Simulation summary

Crystal  System  Theory  Remark  E(0/-1) − E<sub>V</sub>, with E<sub>V</sub> of amorphous HfO<sub>2</sub> [eV]  E(-1/-2) − E<sub>V</sub>, with E<sub>V</sub> of amorphous HfO<sub>2</sub> [eV]
V_O defect in the interface region of a-HfO<sub>2</sub> on a-SiO<sub>2</sub>  1.5 Å into the a-SiO<sub>2</sub> from interface 1  TASK  one site in one model; the carrier is trapped on other atoms nearby; the same calculation in HSE06 missed its lab check  4.94  5.11